tetragonal Be2PtTa2(310) slab (P4/mbm) by r2SCAN meta-GGA -> work function Φ 4.59 eV
La16VSi11 (P-4) by DFT (PBEsol) -> volume 27.3 A^3/atom